Simulation summary

Within transition-state theory on PBEsol with r2SCAN+rVV10's prefactor, a single copper adatom on copper (111) with platinum on a quarter of the top-layer lattice sites (remark: not checked against measurements; the added element's arrangement is assumed; only a scale, as the barrier is under 3 kT) is found to have a jump rate per path along the easiest diffusion direction at 250 °C of 1.9e+11 s⁻¹ and a jump rate per path along the easiest diffusion direction at 400 °C of 3.4e+11 s⁻¹.
Within transition-state theory on rev-vdW-DF2, an isolated Al atom adsorbed on the bare Ta termination of θ-TaN(0001) (remark: the same calculation in r2SCAN+rVV10 missed its lab check on barriers; only a scale, as the barrier is under 3 kT) is found to have a jump rate per path along the easiest diffusion direction at 400 °C of 1.8e+11 s⁻¹.
a single Ti adatom on bare Si(100), with buckled dimers (p(2×2)) was studied in transition-state theory on PBEsol with r2SCAN+rVV10's prefactor (remark: the same calculation in r2SCAN+rVV10 missed its lab check on barriers; assumes that the spin changes freely along the path), where its jump rate per path along the easiest diffusion direction at 25 °C equals 3.2e-18 s⁻¹, its jump rate per path along the easiest diffusion direction at 100 °C equals 4.3e-12 s⁻¹, its jump rate per path along the easiest diffusion direction at 250 °C equals 4.1e-05 s⁻¹ and its jump rate per path along the easiest diffusion direction at 400 °C equals 0.31 s⁻¹.
a single F atom adsorbed on the bare (001) surface of W$_2$N in the tetragonal β-Mo$_2$N structure was studied in transition-state theory on rev-vdW-DF2 (remark: the same calculation in r2SCAN+rVV10 missed its lab check on barriers; the surface is metastable, as it has a lower form), where its jump rate per path along the easiest diffusion direction at 25 °C equals 110 s⁻¹, its jump rate per path along the easiest diffusion direction at 100 °C equals 15000 s⁻¹, its jump rate per path along the easiest diffusion direction at 250 °C equals 3.9e+06 s⁻¹ and its jump rate per path along the easiest diffusion direction at 400 °C equals 8.7e+07 s⁻¹.